First-principles data

compound; space group; case; theory; remark; surface energy [J/m²]; measured
(0 0 1)-oriented Y5Au2Si2 surface; No. 64; -; DFT-r2SCAN; -; 1.23; -
(1 1 1)-oriented ordered Hg0.125Zn0.875InPS surface; No. 1; -; DFT-r2SCAN; -; 0.65; -
(0 0 1)-oriented ZrNbO4F surface; No. 9; -; DFT-r2SCAN; -; 0.88; -
(1 1 1)-oriented Sr2NbMoO6 surface; No. 12; -; r2SCAN+rVV10; -; 1.61; -
(1 1 0)-oriented Sr2IrTaO6 surface; No. 12; -; DFT-r2SCAN; may be polar; 1.91; -
(1 0 0)-oriented Sc5Ge2 surface; No. 15; -; DFT-r2SCAN; -; 1.37; -
ThB4 (thorium tetraboride); No. 127; (2 2 1)-oriented surface; r2SCAN+rVV10; -; 2.16; -
PoO2 (polonium dioxide); No. 61; (1 1 1)-oriented surface; DFT-r2SCAN; may be polar; 0.79; -
AgV2O6; P-1; (01-1) surface; DFT-r2SCAN; -; 0.46; -
(11-20)-oriented LaPd6As4 surface; No. 187; -; DFT-r2SCAN; perhaps lowered by a distortion; 0.82; -
(0 0 1)-oriented La12Ga20O47Se surface; No. 1; -; DFT-r2SCAN; -; 1.17; -
(1 0 0)-oriented Cu2NiSiO5 surface; No. 12; -; r2SCAN+U; -; 0.98; -
Zr2CuGa3; Cm; (010) surface; r2SCAN+rVV10; -; 1.97; -
Fe13Si3; Pm-3m; (211) surface; DFT-r2SCAN; -; 2.43; -
Nb6PdPt; Pm-3; (100) surface; DFT-r2SCAN; -; 2.49; -
(0 0 1)-oriented Bi4Ta2O11 surface; No. 2; -; DFT-r2SCAN; -; 0.53; -
(1 1 1)-oriented In2SbSe surface; No. 123; -; DFT-PBEsol; -; 0.44; -
(01-12)-oriented ordered Ge0.5Si0.5O2 surface; No. 152; -; r2SCAN+rVV10; -; 1.15; -
(1 1 1)-oriented Na2Sn2Se3 surface; No. 14; -; r2SCAN+rVV10; -; 0.36; -
(10-12)-oriented SrAg2Se2 surface; No. 164; -; DFT-r2SCAN; -; 0.39; -
(2 1 0)-oriented face-centered cubic platinum surface; -; -; DFT-r2SCAN; -; 2.02; Pt (Fm-3m): mean surface energy = 2.28 J/m² (polycrystal)
(10-14)-oriented Zr9C4O2 surface; No. 165; -; DFT-r2SCAN; -; 1.81; -
(1 0 1)-oriented Fe3Co surface; No. 123; -; RPBE; -; 2.33; -
(1 1 6)-oriented Ge2BSb surface; No. 122; -; DFT-r2SCAN; -; 0.98; -